Computed values

Task: estimate the r2SCAN on r2SCAN+rVV10 geometries result for a surface Cu atom (bonded to H and 9 Cu; level with the adsorbate-free surface's top heavy atom; one of 3 alike) beside reacted HI (split into I (on Cu) and H (on Cu)) on pristine copper (111) substrate (coverage = 1.14/nm2) (remark: other products may be lower).
Answer: Bader charge of Cu (ground state) 0.07 e, Bader charge of Cu (with the core hole, counting its charge) 0.56 e and range of the initial-state Cu 2p3/2 shifts over the like atoms (highest less lowest) 0.06 eV